DFT results

HCOOH* → HCOO* + H* on Ru(0001) precovered with 4.9 C2H5/nm² (surface cell area 1.02 nm²) was studied in rev-vdW-DF2 (remark: not checked against measurements; the layer has a lower arrangement that the search missed; the search may have missed a lower arrangement of the layer), where its reaction energy (each species adsorbed separately) equals -1.30 eV.